formula & space group & functional & result \\
\hline
Tl2U3TiO12 & R-3m & DFT-r2SCAN & energy above the convex hull 62 meV per atom; cohesive energy per atom 6.14 eV atom⁻¹; ρ$_{calc}$ 7.07 g/cm3; spin-orbit-corrected formation energy per atom -2.870 eV atom⁻¹ \\
Pd$_{2}$Zn$_{3}$Al$_{2}$ & No. 12 & DFT-r2SCAN & bare plasma frequency ω$_{pl}$ 5.96 eV; rms electron group velocity at E$_{F}$ 10.6 ×10⁵ m/s; ρλ 15.2 ×10⁻¹⁶ Ω m²; minimum plasma energy ħω_p 4.75 eV; largest principal plasma frequency 6.97 eV; ρλ product along the best axis 11.5 ×10⁻¹⁶ Ω m² \\
CsCo$_{2}$Se$_{2}$ & No. 139 & DFT-r2SCAN & ΔE$_{f}$ -0.6 eV atom⁻¹ \\
Ba$_{2}$Pt$_{3}$Ga & No. 25 & DFT-r2SCAN & Im ε$_{inter}$ at ħω = 0.5 eV 32; Im ε$_{inter}$ at ħω = 0.75 eV 22; Im ε$_{inter}$ at ħω = 1 eV 21; Im ε$_{inter}$ at ħω = 1.25 eV 15; Im ε$_{inter}$ at ħω = 1.5 eV 14; Im ε$_{inter}$ at ħω = 2 eV 12 \\